First-principles data

Within PBE+D3, a (0 1 0) slab of Li4GeSiS6 (No. 8) (slab thickness = 11.8 Å) is found to have an electron affinity of 3.64 eV. Within HSE06@PBE, the (100) surface of CaPbB4C4 (I422) (8.1 Å film) is found to have an electron affinity of 3.85 eV.